Simulation summary

DFT-PBEsol predicts that the band of the Ge-Si stretch of SiH3 bonded to Ge (one mode per cell) at the reacting site after the step Si2H6(g) → SiH3* + SiH3* (at neighbouring atoms of two dimers in one row (bare Si and bare Ge)) on H/Si(001)-(2×1) (fully covered apart from the reacting sites) (2.4 nm² surface cell) (remark: the product may have lower forms) has a mean length of the stretching bonds of 2.375 Å.